First-principles data

At the DFT (PBE) level, MgCu2HfO4 [#187] shows a formation enthalpy of -1.73 eV atom⁻¹.

At the MACE-MPA-0 (machine-learned potential) level, RbLaPb2O6 [#123] shows a formation enthalpy of -1.72 eV atom⁻¹.

At the DFT (PBE) level, Li3AgO3 [P42/mnm] shows a formation enthalpy of -1.36 eV atom⁻¹.

At the LAK level, Si3C2Ge [#156] (remark: doubtful: it includes the strain energy of another functional's geometry) shows a formation enthalpy of 0.25 eV atom⁻¹.

At the WC level, HgCdSSe [#156] shows a formation enthalpy of -0.42 eV atom⁻¹.

At the DFT (PBE) level, RuCu2 [#225] shows a formation enthalpy of 0.89 eV atom⁻¹.

At the DFT-LDA level, a 2D form of BiScSeTe2 (remark: doubtful: it includes the strain energy of another functional's geometry) shows a formation enthalpy of -0.74 eV atom⁻¹.

According to DFT (PBEsol), InAl2Sb3 [Cm] has a formation enthalpy of -0.09 eV atom⁻¹.

At the SevenNet-0 (machine-learned potential) level, PdIrGeSi [#6] shows a formation enthalpy of -0.55 eV atom⁻¹.

According to DFT (PBE), Zn2TiSnO6 [C2/m] has a formation enthalpy of -1.92 eV atom⁻¹.

According to DFT (PBE), SnGe2SiO8 [P3] (remark: doubtful: it includes the strain energy of another functional's geometry) has a formation enthalpy of -1.74 eV atom⁻¹.

According to DFT-LDA, Ge3SiS8 [#166] has a formation enthalpy of -0.44 eV atom⁻¹.

According to DFT-LDA, Mg3Cd5Te8 [#38] (Amm2 site ordering, fraction of unlike pairs = 38%) has a formation enthalpy of -0.50 eV atom⁻¹.

According to TPSS, ZrRu3Si2Ge2 [#6] (remark: doubtful: it includes the strain energy of another functional's geometry) has a formation enthalpy of -0.35 eV atom⁻¹.

At the MACE-MPA-0 (machine-learned potential) level, Ta2NbCrV2C4 [Pm] shows a formation enthalpy of -0.46 eV atom⁻¹.

At the DFT (PBEsol) level, LaLu3O6 [#156] shows a formation enthalpy of -3.48 eV atom⁻¹.